Calculated properties

Crystal & Case & Theory & Remark & Result \\
\hline
bare α-Al2O3 (1-102) substrate & surface Al atom (bonded to 5 O, and to N of the adsorbate; 0.2 Å below the adsorbate-free surface's top heavy atom) beside intact adsorbed aniline, coverage 0.82 per nm² & HSE06 ΔSCF on r2SCAN+rVV10 geometries & - & XPS chemical shift of Al 2p3/2 from the substrate component 0.01 eV \\
pristine (10-10) facet of β-phase Si3N4 & Al atom (in AlCl; bonded to Cl, and to 3 N of the surface) of reacted AlCl3 (split into AlCl (on N) and 2 × Cl (on Si)), coverage 0.76 per nm² & r2SCAN ΔSCF on r2SCAN+rVV10 geometries & not checked against measurements; other products may be lower & Al 2p3/2 binding energy shift relative to Al bonded to 3 Cl in gas-phase AlCl3 -2.39 eV; initial-state contribution to the aluminum 2p3/2 chemical shift from aluminum with 3 bonded chlorine neighbours in AlCl3 vapour -0.95 eV; final-state relaxation contribution to the Al 2p3/2 chemical shift from aluminum bonded to 3 chlorine atoms in the free AlCl3 molecule -1.44 eV \\
clean AlN(10-10) surface & surface Al atom (bonded to 3 N, and to W of the adsorbate; 0.1 Å above the adsorbate-free surface's top heavy atom) beside reacted W(CO)6 (split into C6O5W (on Al and N) and O (on Al)), coverage 1.08 per nm² & PBEsol ΔSCF on r2SCAN+rVV10 geometries & its lab check passed, but had no case like this; other products may be lower & XPS chemical shift of Al 2p3/2 from the substrate component 1.09 eV \\
hydroxylated β-Ga2O3(010), with 5.8 terminal OH and 5.8 bridging OH per nm² & Al atom (in AlCl2; bonded to 2 Cl, and to 3 O of the surface) of the adsorbed product of the step O-H* + AlCl3 → O-AlCl2* + HCl, coverage 0.73 per nm² & r2SCAN ΔSCF on r2SCAN+rVV10 geometries & not checked against measurements; the product may have lower forms & Al 2p3/2 binding energy shift relative to Al bonded to 3 Cl in gas-phase AlCl3 -2.80 eV; initial-state contribution to the aluminum 2p3/2 chemical shift from aluminum with 3 bonded chlorine neighbours in AlCl3 vapour -1.71 eV; final-state relaxation contribution to the Al 2p3/2 chemical shift from aluminum bonded to 3 chlorine atoms in the free AlCl3 molecule -1.09 eV \\
amorphous Ta2O5 surface with OH at an areal density of 4.7 nm⁻² & Al atom (in C2H5Al; bonded to C, and to 3 O of the surface) of the adsorbed product of the step O-H* + O-AlEt2* → (O)2AlEt* + C2H6 (earlier: AlEt3 monomer binds at O-H and loses Et as C2H6), coverage 0.79 per nm² & PBEsol ΔSCF on r2SCAN+rVV10 geometries & not checked against measurements; one small patch, and a learned potential made the glass; the surface is metastable, as it has a lower form; the product may have lower forms & Al 2p3/2 binding energy shift with respect to Al bound to 3 C in gas-phase triethylaluminum -0.64 eV \\
clean NiAl(110) surface & surface Al atom (bonded to 6 Ni and 2 Al, and to Cl of the adsorbate; 0.1 Å above the adsorbate-free surface's top heavy atom) beside intact adsorbed WOCl4, coverage 1.08 per nm² & RPBE ΔSCF on r2SCAN+rVV10 geometries & its lab check passed, but had no case like this; partly dissociated, with a bond stretched by over 18% & XPS chemical shift of Al 2p3/2 from the substrate component 0.37 eV \\